Simulation summary

compound; symmetry; case; functional; remark; result
Ta4W2CN5; Pm, #6; substitutional O on the N site (ON) (site 5 of 5), 1 in 10; r2SCAN; -; "cell length a 5.268 Å; cell length b 2.916 Å; unit-cell edge length c 8.891 Å; mean distance between the dopant and its 5 nearest neighbours 2.207 Å; change in average atomic volume 0.392 %"
Na2LiRh3O6; C2/m, #12; -; r2SCAN; -; E_mix (ref. NaRhO2 and LiRhO2, both R-3m) 13.40 meV per atom
ZrSe3; P21/m; neutral Zr vacancy, 32-atom cell, Se-rich; r2SCAN; doubtful: it includes the strain energy of another functional's geometry; formation energy E_f 2.45 eV
NdRh2Si2; I4/mmm, #139; (100) face, 4.0 Å film; PBEsol; -; work function φ 4.18 eV
FeSb2; -; (010) film, about 13 Å thick, with As for the outermost Sb; LDA; -; work function φ 4.76 eV
A-type Y2O3; -; (0001) face, 5.8 Å film; LDA; -; E_vac − E_VBM 6.69 eV
ordered Ge0.5Si0.5CrSe3; -; neutral Ge-on-Cr antisite (GeCr) in a sheet, 30-atom cell; r2SCAN+rVV10; doubtful: the moment doesn't fit the electron count, so bands are partly filled on this k-mesh; "total magnetic moment per cell 14.5 μB; max. atomic spin moment m_s 2.967 μB"
KNaNiF6; F-43m, #216; -; PBE+U; -; volume 14.2 A^3/atom